MnPtS4 (P2/m)
functional: PBE0-1/3
net magnetization: 0.50 μB/atom

MnIr3 (Pm-3m), (111)-oriented surface, 4.4 Å thick film
functional: DFT (r2SCAN)
net magnetization: 0.87 μB/atom